Q: What does GGA-PBE give for YScPb (I4/mmm, tetragonal) (-0.75% biaxial strain in the (001) plane)?
A: The DOS within ~0.2 eV of E$_{F}$ is 1.345 states/eV per atom, the ΔE vs. the undeformed cell is 1.304 meV per atom and the average in-plane stress (tensile positive) is -0.962 GPa.

Q: What does GGA-PBE give for Mo$_{4}$Fe$_{2}$C (Fd-3m, cubic)?
A: The maximum local spin moment is 1.670 Bohr magnetons.

Task: estimate the rev-vdW-DF2 result for CuMgO2 (No. 38).
Answer: formation energy -1.64 eV/atom

Q: What does rVV10 give for CdI2-type MgI2 (P-3m1) (-1.6% biaxial strain in the (0001) plane)?
A: The lowest zone-center optical phonon frequency (negative if imaginary) is 63.83 cm⁻¹.

Q: What does r2SCAN+rVV10 give for RuO$_{4}$ (ruthenium tetraoxide) (P-43n, cubic) (at 1 GPa)?
A: The effective mass of electrons is 2.06 m0.

Q: What does PBE0@PBE give for MgCdZn$_{2}$Te$_{4}$ (Cm, monoclinic) (+0.75% biaxial strain in the (001) plane)?
A: The calculated minimum direct band gap is 2.551 eV.

Q: What does MACE-MPA-0 (machine-learned potential) give for Zr3NbO8 (Pmm2)?
A: The lowest zone-center optical phonon frequency (negative if imaginary) is 52.80 cm⁻¹.

Q: What does GGA-PBE give for TiV$_{2}$NbO$_{8}$ (Pmmm, orthorhombic)?
A: The DOS within ~0.4 eV of E$_{F}$ is 0.491 states/eV per atom, the electron spin polarization in an energy window around E$_{F}$ is 78.08 % and the maximum local spin moment is 1.302 Bohr magnetons.